Simulation summary

We ran hybrid DFT (HSE06) on N on O's site next to interstitial H in theta-Al2O3 (C2/m) (remark: shallow levels aren't counted) and found that its highest stable charge state is 2 e and its min. stable charge state is -2 e.

When gallium at the aluminum position adjacent to a vacant aluminum site in wurtzite AlN is calculated with hybrid DFT (HSE06) (remark: Ga_Al–v_Al can rearrange into a lower defect; shallow levels aren't counted), the highest stable charge state is 1 e and the min. stable charge state is -3 e.